First-principles data

Calculations on Pd2Ga2O7 (P2/m) with r2SCAN meta-GGA yield a ΔEf of -1.18 eV atom⁻¹.
With r²SCAN+rVV10, we obtain for Br4Ga6Hf8N8S2Zn (P-3, no. 147) a total magnetic moment per atom of 0.00 μB/atom.